Calculated properties

Calculations on BAs (F-43m) with Mg on 1.56% of the B sites (5.7×10²⁰ cm⁻³) (periodic array of neutral dopants, at the undoped r2SCAN lattice, no spin-orbit coupling) with DFT (r2SCAN) (remark: not checked against measurements) yield a rigid-band Fermi energy measured downward from the valence band edge of the dopant-free host at matched hole density of 0.252 eV and a N(E_F) of the undoped host with rigid bands at the same hole concentration of 3.5e+21 per eV per cm³.